{"formula": "SiClF2_ad → SiF2_ad + Cl_ad on PtSi (011) (Si-terminated, axes b < a < c)", "xc": "harmonic transition-state theory on optB88-vdW//rev-vdW-DF2", "remark": "the same calculation in rev-vdW-DF2 missed its lab check on barriers", "200 °C forward rate constant, log10(k/s⁻¹)": 8.5, "300 °C forward rate constant, log10(k/s⁻¹)": 9.2, "400 °C forward rate constant, log10(k/s⁻¹)": 9.7, "common logarithm of the rate constant of the back reaction in s⁻¹ per site, at 300 °C and unit coverages": 7.0}
{"formula": "elementary step HCOOH* + * → COOH* + H* on Mo(321)", "xc": "optB88-vdW//rev-vdW-DF2", "remark": "the same calculation in rev-vdW-DF2 missed its lab check", "transition-state energy relative to the adsorbed reactant [eV]": 0.37, "E_TS relative to the gas-phase reactant [eV]": -1.39}
{"formula": "amorphous mixed oxide of indium, gallium and zinc in the atomic proportions 3:1:2", "case": "O atom (bonded to 2 In, 1 Ga and 1 Zn; 3.11 Å from the defect) at an O vacancy (charge 0; the missing O was bonded to 3 In; nearest metals In at 1.8 Å, In at 1.8 Å, In at 2.1 Å, Ga at 3.6 Å and Zn at 3.7 Å)", "xc": "LAK on r2SCAN geometries", "remark": "such values missed their lab check; a learned potential made the glass", "C_Q(¹⁷O) [MHz]": 3.72}
{"formula": "native oxide of molybdenum, modeled as amorphous MoO3 with 4.1 OH per nm²", "case": "butylphosphonic acid adsorbed, in-plane cell area 1.46 nm²", "xc": "transition-state theory on ωB97M-V//r2SCAN+rVV10", "remark": "not checked against measurements; one patch of a glass that a learned potential made", "E_a(molecular desorption, 250 °C) in the Arrhenius rate law [eV]": 1.55, "base-10 logarithm of the rate constant for desorption of the intact molecule in s⁻¹ at 150 °C": 1.6, "base-10 logarithm of the rate constant for desorption of the intact molecule in s⁻¹ at 250 °C": 5.2, "base-10 logarithm of the rate constant for desorption of the intact molecule in s⁻¹ at 350 °C": 7.6, "base-10 logarithm of the rate constant for desorption of the intact molecule in s⁻¹ at 450 °C": 9.3}
{"formula": "amorphous mixed oxide of indium, gallium and zinc in the atomic proportions 1:3:2", "case": "O atom (bonded to 1 In and 2 Ga; 3.34 Å from the defect) at interstitial H (charge -1; as a hydroxyl; nearest metals Zn at 2.4 Å, In at 2.7 Å, Ga at 2.7 Å, Zn at 2.7 Å and In at 2.8 Å)", "xc": "r2SCAN", "remark": "such values missed their lab check; a learned potential made the glass; metals trap two of the electrons, and in HSE06 such forms are almost never as stable as charge +1; includes a lasting rearrangement of the glass", "C_Q(¹⁷O) [MHz]": 3.84, "EFG asymmetry parameter η": 0.49}
{"formula": "reaction Co(EtCp)2* → Co(cyclo[C(CHCH3)CHCHCHCH])(EtCp)* + H* on Al/Co-terminated CoAl(110)", "xc": "harmonic transition-state theory on optB88-vdW//rev-vdW-DF2", "remark": "the same calculation in rev-vdW-DF2 missed its lab check on barriers", "200 °C forward rate constant, log10(k/s⁻¹)": 6.7, "300 °C forward rate constant, log10(k/s⁻¹)": 7.9, "400 °C forward rate constant, log10(k/s⁻¹)": 8.7, "common logarithm of the rate constant of the back reaction in s⁻¹ per site, at 300 °C and unit coverages": 2.7, "log10 of the reactive uptake coefficient per gas-surface collision at T = 300 °C": 0.0}
{"formula": "a-HfO2 (6.7 OH/nm²)", "case": "reaction C3H9Si* + H2O → C3H10OSi + H* at a full inhibitor layer of methoxytrimethylsilane (bound by SiMe3(OMe) + H* → SiC3H9* + CH4O; 2.5 per nm²), in-plane cell area 1.19 nm²", "xc": "ωB97M-V//r2SCAN+rVV10", "remark": "r2SCAN+rVV10 missed its lab check on layers' densities and losses; one patch of a glass that a learned potential made", "activation barrier from the adsorbed state [eV]": 2.18, "apparent activation energy relative to the separated reactants [eV]": 1.16, "reaction energy with the products still adsorbed, referenced to the separated reactants [eV]": -0.22, "energy of the separated products relative to the separated reactants [eV]": 0.51, "desorption energy of the gaseous by-product [eV]": 0.73}
{"formula": "GaN", "case": "vacancy–Si complex (V_Ga–Si_Ga), charge 0, spin 1, about C1 symmetry, nucleus: Ga with 4 N at 1.93 to 1.95 Å, 3.89 Å from the atom with the most spin, mean of 2 alike", "xc": "HSE06", "remark": "the ground state is unsure; the isotropic part lacks core polarization", "isotropic hf interaction constant a of ⁶⁹Ga [MHz]": -50.6, "b(⁶⁹Ga) (axial hf term, A∥ = a + 2b) [MHz]": 0.44}